Formula, Space group, Method, R at λ = 450 nm [%], R at λ = 550 nm [%], R at λ = 633 nm [%], R at λ = 650 nm [%]
tetragonal ScPd5Zn4, #123, DFT (r2SCAN), 45, 51, 62, 64
tetragonal Mg5Pd4In, #123, DFT (r2SCAN), 63, 73, 74, 74